Simulation summary

compound & system & functional & remark & result \\
\hline
free-standing (111) slab of nonpolar orthorhombic (Pbcn) HfO$_2$ with 3 cation layers & Miller indices referred to a 4.9 × 5.7 × 5.2 Å cell, clean surface & r2SCAN+rVV10 & not checked against measurements; it may have no barrier to the lower form; only metastable & mean cation Bader charge in cation layer 1 (counted from the surface, mean of both faces) 2.61 e; mean cation Bader charge in cation layer 2 (counted from the surface, mean of both faces) 2.66 e \\
freestanding (111)-oriented ZrO$_2$ thin film 5 cation layers thick, cut from the ferroelectric orthorhombic Pca2_1 phase & c is the polar axis, positive surface N-doped and negative surface F-doped, each on 1 of its O sites per 46 Å² cell & r2SCAN+rVV10 & not checked against measurements & mean cation Bader charge in cation layer 1 (counted from the polarization's positive face) 2.63 e; mean cation Bader charge in cation layer 2 (counted from the polarization's positive face) 2.65 e; mean cation Bader charge in cation layer 3 (counted from the polarization's positive face) 2.68 e; mean cation Bader charge in cation layer 4 (counted from the polarization's positive face) 2.69 e; mean cation Bader charge in cation layer 5 (counted from the polarization's positive face) 2.67 e \\
free-standing (100) slab of tetragonal (P42/nmc) Hf$_{0.5}$Zr$_{0.5}$O$_2$ with 8 cation layers & indexing cell: 3.6 × 3.6 × 5.2 Å, cation order: alternating Hf/Zr planes, surface cell: 1×2, adsorbates: none & r2SCAN+rVV10 & not checked against measurements; the film left that phase as it relaxed, and what it became depends on the search & mean cation Bader charge in cation layer 1 (counted from the surface, mean of both faces) 2.61 e; mean cation Bader charge in cation layer 2 (counted from the surface, mean of both faces) 2.64 e; mean cation Bader charge in cation layer 3 (counted from the surface, mean of both faces) 2.65 e; mean cation Bader charge in cation layer 4 (counted from the surface, mean of both faces) 2.66 e \\